Calculated properties

amorphous In-Ga-Zn oxide (In:Ga:Zn = 1:3:2), Ga atom (neighbours O at 1.80, 1.83 and 1.88 Å; H at 1.63 Å; nearest metal Ga at 3.05 Å; 1.63 Å from the defect) at an O vacancy holding two H (charge 0; as two H on metals; the missing O was bonded to 2 Ga and 1 Zn; nearest metals Ga at 1.9 Å, Ga at 2.0 Å, Zn at 2.2 Å, Ga at 3.1 Å and Ga at 3.2 Å) by r2SCAN ΔSCF (remark: not checked against measurements; a learned potential made the glass) -> core-level Ga 2p binding-energy shift (relative to its element's mean in the defect-free film) -0.06 eV
gallium(III) arsenide (GaAs), Ga-on-As antisite (GaAs), charge -2, atom: Ga with 4 Ga at 2.36 Å, part of the defect by r2SCAN ΔSCF (remark: such values missed their lab check, which had only other elements; one k-point can split like atoms by about 0.3 eV) -> core-level Ga 2p binding-energy shift (relative to the perfect crystal) -2.28 eV, initial-state part of the Ga 2p shift (relative to the perfect crystal) -1.88 eV, final-state (screening) part of the Ga 2p shift (relative to the perfect crystal) -0.40 eV
amorphous indium gallium zinc oxide with an atomic ratio of In:Ga:Zn = 3:2:1, Ga atom (neighbours O at 1.88, 1.89, 1.92 and 2.00 Å; H at 1.70 Å; nearest metal Zn at 3.02 Å; 1.7 Å from the defect) at an O vacancy holding one H (charge -1; as H on metal; the missing O was bonded to 2 In and 2 Ga; nearest metals In at 2.0 Å, In at 2.3 Å, Ga at 2.3 Å, Ga at 2.3 Å and In at 2.9 Å) by r2SCAN ΔSCF (remark: not checked against measurements; a learned potential made the glass; it may ionize in a larger cell; metals trap two of the electrons, and in HSE06 such forms are almost never as stable as charge +1; without the cell's charged background, about 0.2 eV higher per unit of positive charge) -> core-level Ga 2p binding-energy shift (relative to its element's mean in the defect-free film) 0.37 eV
low-density a-InGaZnO4 (ρ = 4.75 g/cm³), Ga atom (neighbours O at 1.73, 1.79 and 1.81 Å; nearest metal Ga at 2.96 Å; 2.45 Å from the defect) at an O vacancy (charge +2; the missing O was bonded to 1 In and 1 Ga; nearest metals In at 2.4 Å, Ga at 2.5 Å, In at 3.0 Å, Ga at 3.3 Å and Zn at 3.3 Å) by r2SCAN ΔSCF (remark: not checked against measurements; a learned potential made the glass; includes a lasting rearrangement of the glass; without the cell's charged background, about 0.2 eV higher per unit of positive charge) -> core-level Ga 2p binding-energy shift (relative to its element's mean in the defect-free film) 1.05 eV
HfZrO4 [Pc], Ga on Hf's site next to a vacancy of O, polar orthorhombic phase, Hf and Zr in alternate (001) planes, charge -1, on the O site with 2 Hf at 2.04 to 2.14 Å and 1 Zr at 2.17 Å, atom: Ga with 3 O at 2.00 to 2.28 Å, part of the defect by r2SCAN ΔSCF (remark: such values missed their lab check, which had only other elements) -> core-level Ga 2p binding-energy shift (relative to Ga on Hf's site at charge -1) -0.53 eV, initial-state part of the Ga 2p shift (relative to Ga on Hf's site at charge -1) -0.14 eV, final-state (screening) part of the Ga 2p shift (relative to Ga on Hf's site at charge -1) -0.39 eV
amorphous In-Ga-Zn oxide (In:Ga:Zn = 2:1:1), Ga atom (neighbours O at 1.87, 1.93, 2.02, 2.03, 2.05 and 2.24 Å; nearest metal In at 2.83 Å), defect-free, quenched sample 1 by r2SCAN ΔSCF (remark: not checked against measurements; a learned potential made the glass) -> core-level Ga 2p binding-energy shift (relative to its element's mean in the defect-free film) -0.13 eV
Al0.25Ga0.75N(0001)–Al2O3 interface structure, Ga atom (bonded to 3 N at 1.94 Å; 2.0 Å from the defect's centre; 6.0 Å into the Al0.25Ga0.75N from the interface at the Ga face (0001) of Al0.25Ga0.75N) at an N vacancy (charge +1; 6.1 Å into the Al0.25Ga0.75N from the interface at the N face (000-1) of Al0.25Ga0.75N) in a stack by HSE06 ΔSCF (remark: atoms' shifts narrowly missed their lab check; one small model of the interface; the glass has partly ordered) -> core-level Ga 2p binding-energy shift (relative to the mean line inside the Al0.25Ga0.75N without the defect) 0.65 eV
amorphous In-Ga oxide (In:Ga = 1:1), Ga atom (neighbours O at 1.82, 1.85, 1.90 and 2.31 Å; H at 1.69 Å; nearest metal Ga at 2.95 Å; 1.69 Å from the defect) at an O vacancy holding one H (charge +1; as H on metal; the missing O was bonded to 3 In and 1 Ga; nearest metals Ga at 1.8 Å, In at 2.3 Å, In at 2.4 Å, Ga at 3.2 Å and In at 3.3 Å) by r2SCAN ΔSCF (remark: not checked against measurements; a learned potential made the glass; without the cell's charged background, about 0.2 eV higher per unit of positive charge) -> core-level Ga 2p binding-energy shift (relative to its element's mean in the defect-free film) 0.08 eV
amorphous form of Ga2O3, Ga atom (with a share of the trapped electrons; neighbours O at 1.89, 1.95 and 1.96 Å; nearest metal Ga at 2.42 Å; 3.6 Å from the defect) at interstitial H (charge -1; as a hydroxyl; nearest metals Ga at 2.6 Å, Ga at 2.6 Å, Ga at 2.8 Å, Ga at 2.9 Å and Ga at 3.1 Å) by r2SCAN ΔSCF (remark: not checked against measurements; a learned potential made the glass; metals trap two of the electrons, and in HSE06 such forms are almost never as stable as charge +1; includes a lasting rearrangement of the glass; without the cell's charged background, about 0.2 eV higher per unit of positive charge) -> core-level Ga 2p binding-energy shift (relative to its element's mean in the defect-free film) -0.85 eV
zinc-blende GaP [F-43m], N on P's site, charge 0, atom: Ga with 1 N at 2.05 Å and 3 P at 2.40 Å, 2.1 Å from the defect by r2SCAN ΔSCF (remark: such values missed their lab check, which had only other elements) -> core-level Ga 2p binding-energy shift (relative to the perfect crystal) 0.25 eV, initial-state part of the Ga 2p shift (relative to the perfect crystal) 0.10 eV, final-state (screening) part of the Ga 2p shift (relative to the perfect crystal) 0.15 eV
amorphous indium gallium zinc oxide with an atomic ratio of In:Ga:Zn = 3:1:1, Ga atom (with a share of the trapped electrons; neighbours O at 1.87, 1.87 and 1.92 Å; nearest metal Zn at 2.33 Å; 3.32 Å from the defect) at interstitial H (charge -1; as a hydroxyl; nearest metals In at 2.6 Å, In at 2.6 Å, In at 3.2 Å, Ga at 3.3 Å and Zn at 3.7 Å) by LAK ΔSCF on r2SCAN geometries (remark: not checked against measurements; a learned potential made the glass; metals trap two of the electrons, and in HSE06 such forms are almost never as stable as charge +1; without the cell's charged background, about 0.2 eV higher per unit of positive charge) -> core-level Ga 2p binding-energy shift (relative to its element's mean in the defect-free film) -0.84 eV
cassiterite (stannic oxide), Ga–vacancy defect pair (GaSn–VO), charge +1, atom: Ga with 5 O at 1.84 to 1.98 Å, part of the defect by HSE06 ΔSCF on r2SCAN geometries (remark: such values missed their lab check, which had only other elements) -> core-level Ga 2p binding-energy shift (relative to Ga on Sn's site at charge -1) 0.92 eV
amorphous SiO2 on amorphous InGaZnO4 (model 2), Ga atom (bonded to 5 O at 1.82 to 2.17 Å; 5.7 Å into the amorphous InGaZnO4 from the interface) in a stack by r2SCAN ΔSCF on HSE06 geometries (remark: atoms' shifts narrowly missed their lab check; one small model of the interface) -> core-level Ga 2p binding-energy shift (relative to the mean line inside the amorphous InGaZnO4) -0.18 eV
coherently strained Al0.25Ga0.75N on GaN(0001), Ga atom (bonded to 3 N at 1.96 to 2.00 Å; 1.9 Å from the defect's centre; 1.6 Å into the GaN from the interface at the N face (000-1) of GaN) at an N vacancy (charge 0; spin moment 1 μB; 0.9 Å into the GaN from the interface at the N face (000-1) of GaN) in a stack by PBEsol ΔSCF on HSE06 geometries (remark: atoms' shifts narrowly missed their lab check; one small model of the interface; the alloy is an ordered stand-in; the mean of any spin-split line) -> core-level Ga 2p binding-energy shift (relative to the same atom without the defect) -0.24 eV
amorphous In-Ga-Zn oxide (In:Ga:Zn = 1:1:2), Ga atom (neighbours O at 1.85, 1.88, 1.95, 1.96 and 2.01 Å; nearest metal Zn at 2.80 Å), defect-free, quenched sample 1 by HSE06 ΔSCF on r2SCAN geometries (remark: not checked against measurements; a learned potential made the glass) -> core-level Ga 2p binding-energy shift (relative to its element's mean in the defect-free film) -0.20 eV
amorphous indium gallium zinc oxide with an atomic ratio of In:Ga:Zn = 10:1:1, Ga atom (neighbours O at 1.79, 1.85, 1.85 and 1.87 Å; nearest metal In at 3.07 Å), pristine structure from quench run 2 by r2SCAN ΔSCF (remark: not checked against measurements; a learned potential made the glass) -> core-level Ga 2p binding-energy shift (relative to its element's mean in the defect-free film) -0.08 eV